Calculated properties

The band of the antisymmetric C-H stretch of CH3 bonded to Si (6 modes per cell) at the reacting site before the step O-SiMe3* + AlCl3 → O-AlCl2* + SiMe3Cl (earlier: SiMe3(NMe2) binds at O-H and loses NMe2 as HNMe2) on hydroxylated α-cristobalite SiO2(101) (single silanols, 4.9 OH/nm²) (1.6 nm² cell) was studied in rev-vdW-DF2 (remark: not checked against measurements), where its surface-normal component of the infrared intensity per cell equals 14 km/mol. Within rev-vdW-DF2, the reaction Zn(C2H5)2F* → Zn(C2H5)2* + F* on W(110) (remark: this method puts whole depositions too far uphill; an adsorbate has partly split) is found to have a reaction energy relative to isolated adsorbed species, without coadsorbate interactions of -0.20 eV. Within LAK on r²SCAN geometries, an O atom (bonded to 4 Zn; 2.96 Å from the defect) at an O vacancy holding two H (charge 0; as two H on metals; the missing O was bonded to 2 In and 2 Zn; nearest metals Zn at 1.9 Å, In at 2.2 Å, In at 2.5 Å, Zn at 2.7 Å and Zn at 3.6 Å) in amorphous In-Zn oxide (In:Zn = 1:5) (remark: such values missed their lab check; a learned potential made the glass; the sign means little, as η is near 1) is found to have a C_Q(¹⁷O) of 1.15 MHz. A Ta_Hf center in ordered Hf0.5Zr0.5O2 [Pc] (net spin 1 μB at charge -2 and 0 μB at charge -3) was studied in DD-r²SCAN (remark: one charge is never the lowest (negative U); a lower electronic state was found; such values missed their lab check), where its structural relaxation energy of the q = -2 state from the atomic positions of the q = -3 state equals 1.17 eV, its electron–phonon coupling strength (Huang–Rhys factor) in charge state -2, from the geometry of charge state -3 equals 42, its effective phonon energy at charge -2, -2/-3 configuration coordinate equals 23 meV, its structural relaxation energy of the q = -3 state from the atomic positions of the q = -2 state equals 1.18 eV, its electron–phonon coupling strength (Huang–Rhys factor) in charge state -3, from the geometry of charge state -2 equals 55 and its effective phonon energy at charge -3, -2/-3 configuration coordinate equals 17 meV. In-doped monoclinic HfO2 (P21/c) with In on 6.25% of cation sites and charge-compensating vacancies on 1.56% of O sites (clamped to the polar phase's (001) plane at +2% biaxial strain, in its own lowest orientation, one quasi-random Hf30In2O63 cell) was studied in r²SCAN+rVV10 (remark: not checked against measurements), where its energy above the polar Pca2_1 film equals -75.9 meV per formula unit. Within LAK ΔSCF on r²SCAN geometries, a Ga atom (neighbours O at 1.87, 1.89, 1.96, 1.97 and 2.03 Å; nearest metal Ga at 2.97 Å; 3.92 Å from the defect) at an O vacancy (charge +2; the missing O was bonded to 3 Ga; nearest metals Ga at 2.1 Å, Ga at 2.4 Å, Ga at 3.0 Å, Ga at 3.1 Å and Ga at 3.6 Å) in amorphous ternary oxide containing indium and gallium in a mole ratio of 1 to 5 (remark: not checked against measurements; a learned potential made the glass; includes a lasting rearrangement of the glass; without the cell's charged background, about 0.2 eV higher per unit of positive charge) is found to have a Ga 2p core-level binding energy shift relative to the Ga average in the defect-free film of -0.36 eV. Within G0W0@ωB97X-D3(BJ)//ωB97X-D3(BJ), gaseous Ru(Me-amd)2(CO)2 (name: dicarbonylbis(N,N'-dimethylacetamidinato)ruthenium) (remark: not checked against measurements) is found to have an electron binding energy of occupied level 13, numbered downward from the highest with degenerate levels taken together of 14.6 eV, an electron binding energy of occupied level 14, numbered downward from the highest with degenerate levels taken together of 14.9 eV, an electron binding energy of occupied level 15, numbered downward from the highest with degenerate levels taken together of 14.9 eV, an electron binding energy of occupied level 16, numbered downward from the highest with degenerate levels taken together of 15.3 eV, an electron binding energy of occupied level 17, numbered downward from the highest with degenerate levels taken together of 15.3 eV and an electron binding energy of occupied level 18, numbered downward from the highest with degenerate levels taken together of 15.7 eV. An O atom (bonded to 3 In and 1 Zn at 1.96 to 2.24 Å) in amorphous In-Ga-Zn oxide (In:Ga:Zn = 1:2:1) (defect-free, quenched sample 5) was studied in r2SCAN (remark: such values missed their lab check; a learned potential made the glass), where its C_Q(¹⁷O) equals -2.06 MHz and its asymmetry parameter of the nuclear quadrupole interaction equals 0.83. Within r²SCAN-D4/SMD//B3LYP-D4, the breaking of the Sn-O bond in a cluster model of SnO2, Sn(OH)3-OSn(OH)3, on reaction with H3PO4 in the aqueous phase (3 further explicit waters, etchant at 1 mol/L, a path on which the metal first binds the new group) (remark: this method missed its lab check; includes the metal's uptake of water; the metal may hold too few waters; forms with a further bridge, which can be much lower, were left out) is found to have a Gibbs free energy of the reactant complex relative to the separated reactants at 25 °C of -95.1 kJ mol⁻¹, a Gibbs free energy change from the separated reactants to the bond-intact intermediate bearing a new non-water ligand on the metal center at 25 °C of -131.1 kJ mol⁻¹, a Gibbs free energy change ΔG on going from the separated reactants to the second TS (Sn–O scission) at 25 °C of -83.3 kJ mol⁻¹ and a G(product complex) − G(separated reactants) at 25 °C of -114.6 kJ mol⁻¹. Within optB88-vdW//rev-vdW-DF2, the reaction HI* → H* + I* on Al/Cu-terminated η2-CuAl(001) (axes b < c < a) (remark: not checked against measurements) is found to have a reaction energy relative to isolated adsorbed species, without coadsorbate interactions of -1.85 eV. A Co_La center in hexagonal lanthanum sesquioxide (charge -2, spin 1, about C1 symmetry, nucleus: La with 7 O at 2.36 to 2.80 Å, 4.02 Å from the atom with the most spin, mean of 2 alike) was studied in PBEsol on HSE06 geometries (remark: hardly checked against measurements for such a metal; the isotropic part lacks core polarization), where its isotropic part of the ¹³⁹La hyperfine tensor equals 6.98 MHz and its anisotropic ¹³⁹La hyperfine coupling constant b (A∥ = a + 2b) equals 1.11 MHz. Within r2SCAN, HfO2 (polar orthorhombic, No. 29) doped with Si and Sn on 3.12% and 3.12% of the cation sites respectively (stress-free, one quasi-random Hf30SiSnO64 cell, uniform polarization reversal with oxygen crossing the cation planes, through Pbcm) (remark: not checked against measurements) is found to have a polarization switching barrier of 192.9 meV per formula unit, an end-point energy difference of the switching path (final minus initial) at fixed dopant arrangement of 1.8 meV per formula unit and a switched charge density along c divided by two (P_s) of 76.6 μC/cm2. Ti_Si substitutional defect at the coincidence-site interface of tetragonal-phase WSi2(110) and Ta-terminated WC-structured TaN(0001) (one solute atom per 0.71 nm², matched at 4:9 surface cells, rotated by 0.2°, TaN strained by 3.1% and 2.3%) was studied in r2SCAN (remark: this method missed its lab check; an idealized interface, with no sites tried inside the TaN; the host has moments that may be an artifact; the conductor would break within itself first), where its Δ(2γ_int) per solute atom in the Rice-Wang model, solute on the WSi2 fracture surface (negative = embrittling) equals -0.52 eV and its change in ideal work of separation per unit area on solute segregation, solute remaining on the WSi2 surface equals -0.12 J m-2. An ordered monolayer of the amine C4H11N (R-NH2 → RNH2*, R = butyl) on pristine (111) facet of Ag (5.56 molecules per nm², 2 per cell) was studied in optB88-vdW on rev-vdW-DF2 geometries (remark: not checked against measurements; not every molecule is bonded to the surface), where its grafting energy per molecule from the vapour onto the ungrafted surface (favourable when negative) equals -0.99 eV. Within r2SCAN, Li_Al-S_N in AlN (aluminium nitride) (charge -1, atom: Li with 3 N at 1.96 to 1.98 Å and 1 S at 2.18 Å, part of the defect) is found to have a ground-state Bader charge of Li of 0.81 e. Within rev-vdW-DF2, Al(CH3CH(CH2)CH3)(Me-amd) adsorbed on Al-terminated Ni2Al3(10-11) (Me-amd: N,N'-dimethylacetamidinate) is found to have a shortest adsorbate-surface Al-Al bond length of 2.56 angstrom, a shortest N-Al distance (adsorbate N, surface Al) of 1.99 angstrom, a shortest C-Al distance (adsorbate C, surface Al) of 2.05 angstrom, a longest Al–C bond in the adsorbed species of 2.52 angstrom, a longest C-C bond length in the adsorbate of 1.54 angstrom and an Al-N bond length of the adsorbed species of 1.97 angstrom.